1. the reaction HI* + Cl* → HCl* + I* on Ru(0001) precovered with 7.9 Cl per nm², 1.02 nm² cell: rev-vdW-DF2 (remark: this method missed its lab check on clean surfaces' barriers; an adsorbed state may be short-lived; the barrier may be too high, as the path starts above the reactants' lowest state) activation barrier from reactants adsorbed at infinite separation 0.80 eV
2. surface reaction CH2C(CH)CH2* + O* ⟶ CH2C(C)CH2* + OH* on the Mo(111) slab: rev-vdW-DF2 (remark: this method missed its lab check) activation barrier from reactants adsorbed at infinite separation 0.85 eV